Calculated properties

BaTi4O9 (space group Pmmn), oxygen-site fluorine, 4e (0.25, 0.6, 0.94)
functional: HSE06 hybrid DFT
remark: further charges may be stable
transition level ε(+/0) measured from the VBM: 3.81 eV
transition level ε(+/0) measured down from the CBM: 0.63 eV

MgSe2O5 (space group Pbcn), C on O's site, site 4c at 0 0.43 0.25
functional: DD-RSH-CAM
remark: further charges may be stable
transition level ε(2+/+) measured from the VBM: 1.78 eV
transition level ε(2+/+) measured down from the CBM: 4.05 eV
transition level ε(+/0) measured from the VBM: 3.09 eV
transition level ε(+/0) measured down from the CBM: 2.74 eV
transition level ε(0/2−) measured from the VBM: 3.64 eV
transition level ε(0/2−) measured down from the CBM: 2.19 eV

MgMoO4·H2O (space group P-1), Mn on Mg's site
functional: DD-RSH-CAM
transition level ε(2+/+) measured from the VBM: 1.19 eV
transition level ε(2+/+) measured down from the CBM: 6.91 eV
transition level ε(+/0) measured from the VBM: 3.25 eV
transition level ε(+/0) measured down from the CBM: 4.85 eV
transition level ε(0/−) measured from the VBM: 7.35 eV
transition level ε(0/−) measured down from the CBM: 0.76 eV

RbTmO2 (space group R-3m), thulium interstitial
functional: HSE06 hybrid DFT
remark: 4f levels left out
transition level ε(3+/+) measured from the VBM: 3.58 eV
transition level ε(3+/+) measured down from the CBM: 1.57 eV

3C-SiC (space group F-43m), silicon-site zinc
functional: HSE06 hybrid DFT
transition level ε(+/0) measured from the VBM: 0.32 eV
transition level ε(+/0) measured down from the CBM: 1.91 eV
transition level ε(0/−) measured from the VBM: 0.83 eV
transition level ε(0/−) measured down from the CBM: 1.40 eV
transition level ε(−/2−) measured from the VBM: 1.38 eV
transition level ε(−/2−) measured down from the CBM: 0.85 eV

Dy(IO3)3 (space group P2_1/c), oxygen-site sulfur, 4e (0.37, 0.66, 0.05)
functional: r2SCAN with HSE06 band edges
remark: further charges may be stable; 4f levels left out
transition level ε(4+/2+) measured from the VBM: 1.36 eV
transition level ε(4+/2+) measured down from the CBM: 3.54 eV
transition level ε(2+/0) measured from the VBM: 1.57 eV
transition level ε(2+/0) measured down from the CBM: 3.33 eV

Be2Ge2As3P (space group C2), O on As's site, site 4c at 0.25 0.24 0.22
functional: r2SCAN with HSE06 band edges
transition level ε(0/−) measured from the VBM: 0.60 eV
transition level ε(0/−) measured down from the CBM: 0.73 eV
transition level ε(−/2−) measured from the VBM: 1.14 eV
transition level ε(−/2−) measured down from the CBM: 0.19 eV

wurtzite GaN (space group P6_3mc), hydrogen–arsenic defect pair (H_i–As_N)
functional: r2SCAN meta-GGA
transition level ε(+/−) measured from the VBM: 2.07 eV

BaMg2Bi2 (space group P-3m1), hydrogen interstitial defect
functional: DD-RSH-CAM
transition level ε(+/−) measured from the VBM: 0.24 eV
transition level ε(+/−) measured down from the CBM: 0.99 eV

BaPd(SO4)2 (space group C2/m), barium-site yttrium
functional: r2SCAN with HSE06 band edges
transition level ε(+/0) measured from the VBM: 1.65 eV
transition level ε(+/0) measured down from the CBM: 1.67 eV

Ca2Sn (space group Pnma), calcium-site sodium, Wyck. 4c, x/a = 0.16, y/b = 0.25, z/c = 0.57
functional: r2SCAN with HSE06 band edges
transition level ε(0/−) measured from the VBM: 0.01 eV
transition level ε(0/−) measured down from the CBM: 0.38 eV

Mg3BN3 (space group P4/mmm), N on B's site
functional: r2SCAN with HSE06 band edges
remark: further charges may be stable
transition level ε(0/2−) measured from the VBM: 1.09 eV
transition level ε(0/2−) measured down from the CBM: 0.17 eV

KNaSmTaO5 (space group P4/nmm), sodium vacancy defect
functional: HSE06 hybrid DFT
remark: 4f levels left out
transition level ε(3+/2+) measured from the VBM: 0.29 eV
transition level ε(3+/2+) measured down from the CBM: 4.78 eV

ordered Mg0.5Cd0.5Te (space group I-42d), cadmium-site dysprosium
functional: HSE06 hybrid DFT
remark: further charges may be stable; 4f levels left out
transition level ε(+/−) measured from the VBM: 2.36 eV
transition level ε(+/−) measured down from the CBM: 0.09 eV

double perovskite Ca3TeO6, calcium-site lithium, Wyckoff position 2a (0, 0, 0)
functional: r2SCAN with HSE06 band edges
remark: further charges may be stable
transition level ε(0/−) measured from the VBM: 1.24 eV
transition level ε(0/−) measured down from the CBM: 4.21 eV

Hg2PBrCl (space group C2/m), bromine vacancy defect
functional: r2SCAN+rVV10 with HSE06 band edges
transition level ε(+/−) measured from the VBM: 1.77 eV
transition level ε(+/−) measured down from the CBM: 0.36 eV

SnSiSe3 (space group P2_1/c), silicon interstitial
functional: HSE06 hybrid DFT
remark: further charges may be stable
transition level ε(2+/0) measured from the VBM: 0.97 eV
transition level ε(2+/0) measured down from the CBM: 1.24 eV

ZrGeO4 (space group I41/a), Ho on Zr's site
functional: r2SCAN with HSE06 band edges
remark: further charges may be stable; 4f levels left out
transition level ε(0/−) measured from the VBM: 0.89 eV
transition level ε(0/−) measured down from the CBM: 4.88 eV

La3AlO6 (space group Cmc2_1), aluminum-site iron
functional: HSE06 hybrid DFT
transition level ε(−/2−) measured from the VBM: 5.08 eV
transition level ε(−/2−) measured down from the CBM: 0.72 eV

LaCuOSe (space group P4/nmm), lanthanum-site magnesium
functional: r2SCAN with HSE06 band edges
transition level ε(0/−) measured from the VBM: 0.04 eV
transition level ε(0/−) measured down from the CBM: 2.68 eV

Ag3TaS4 (space group P-43m), sulfur-site nitrogen
functional: HSE06 hybrid DFT
transition level ε(0/−) measured from the VBM: 0.73 eV
transition level ε(0/−) measured down from the CBM: 2.05 eV

CaAl2O4 (space group P21/m), interstitial Al
functional: HSE06 hybrid DFT
transition level ε(3+/2+) measured from the VBM: 3.19 eV
transition level ε(3+/2+) measured down from the CBM: 3.69 eV
transition level ε(2+/+) measured from the VBM: 3.91 eV
transition level ε(2+/+) measured down from the CBM: 2.97 eV
transition level ε(+/0) measured from the VBM: 6.11 eV
transition level ε(+/0) measured down from the CBM: 0.77 eV

ordered Hf0.75Zr0.25O2 (space group I-42m), zirconium-site aluminum
functional: HSE06 hybrid DFT
transition level ε(+/−) measured from the VBM: 1.55 eV
transition level ε(+/−) measured down from the CBM: 4.63 eV

CsHoCdTe3 (space group Cmcm), tellurium-site fluorine, Wyck. 8f, x/a = 0, y/b = 0.38, z/c = 0.54
functional: r2SCAN+rVV10 with HSE06 band edges
remark: further charges may be stable; 4f levels left out
transition level ε(+/−) measured from the VBM: 1.25 eV
transition level ε(+/−) measured down from the CBM: 0.94 eV